* InGaZnO4 (amorphous), In atom (with a share of the trapped electrons; neighbours O at 2.14, 2.19 and 2.25 Å; nearest metal In at 2.97 Å; 1.51 Å from the defect) at an O vacancy (charge 0; the missing O was bonded to 3 In and 1 Ga; nearest metals In at 1.5 Å, In at 2.1 Å, Ga at 2.5 Å, In at 2.8 Å and Ga at 3.5 Å): r2SCAN ΔSCF (remark: not checked against measurements; a learned potential made the glass) In 3d core-level shift (CLS) from the mean In binding energy in the pristine film -0.52 eV